{"formula": "HgIn4Te3", "sg": "P2/c", "xc": "r²SCAN+rVV10", "average volume per atom [Å³ per atom]": 29.4}
{"formula": "Ca4Cu3Ga", "sg": "Pmm2", "xc": "r²SCAN+rVV10", "average volume per atom [Å³ per atom]": 24.0}